First-principles data

Compound; Space group; Method; Result
Sm(OH)2Cl; Pnma; DFT-r2SCAN; "average on-site harmonic force constant for samarium 214 N/m; average on-site harmonic force constant for oxygen 374 N/m; average on-site harmonic force constant for hydrogen 276 N/m; average on-site harmonic force constant for chlorine 56 N/m"
Ba3MgUS6; R-3c; r²SCAN+rVV10; "average on-site harmonic force constant for barium 73 N/m; average on-site harmonic force constant for magnesium 88 N/m; average on-site harmonic force constant for uranium 185 N/m; average on-site harmonic force constant for sulfur 91 N/m"